Compound	Method	Remark	Result
CoSi2(110) slab with one Ga atom substituted at the Si site 1.9 Å below its Co/Si-terminated surface	rev-vdW-DF2	-	Ga height above the topmost atoms of the clean surface -1.87 Å; Ga displacement from the ideal lattice site 0.01 Å; shortest Ga–Co distance 2.40 Å; shortest Ga–Si distance 2.61 Å; q_Bader(Ga) 0.43 e; maximum host-atom displacement 0.11 Å
Ga in place of one Si atom in the top plane of the Si/Ti-terminated Ti5Si3(0001) surface	rev-vdW-DF2	-	Ga height above the topmost atoms of the clean surface 0.22 Å; Ga displacement from the ideal lattice site 0.23 Å; shortest Ga–Ti distance 2.62 Å; q_Bader(Ga) -1.06 e; maximum host-atom displacement 0.11 Å
Ga in place of one Ti atom 2.2 Å below the Ti(0001) surface	rev-vdW-DF2	magnetic, but relaxed without spin	Ga height above the topmost atoms of the clean surface -2.29 Å; Ga displacement from the ideal lattice site 0.12 Å; shortest Ga–Ti distance 2.73 Å; q_Bader(Ga) -1.33 e; maximum host-atom displacement 0.12 Å